Compound, Symmetry, Case, Functional, Remark, D(E) averaged from about 0.4 eV below to about 0.4 eV above EF [states/eV per atom]
Be5Fe2Al4, C2/m, "Li substituting for Be (site 3 of 3), 1 in 15", rSCAN, -, 0.365
C3 Si7, Cm, -, LAK, -, 0.177
Nb2 O3 Se1, P3m1, "Ta(Nb) center (3-fold site), doped with 25% tantalum, biaxially strained by -3% in the ordered crystal's own (0001) plane", LDA (VWN), doubtful, 0.769
As1 Co1 Pd1, Pnma, -, DFT (PBEsol), -, 0.492
orthorhombic PdS2, Pbca, -, DFT (PBE), -, 0.114
ordered W₀.₅Mo₀.₅N, P6₃/mmc, "Ti(W) center, substitution level 1/8", DFT (PBEsol), -, 0.328
Cu2 I1 N2 Sc1, P6̄m2, -, DFT (r2SCAN), -, 0.738
N3 Nb1 Ti2, I4/mmm, "W(Nb) center, substitution level 1/5", DFT (r2SCAN), -, 0.434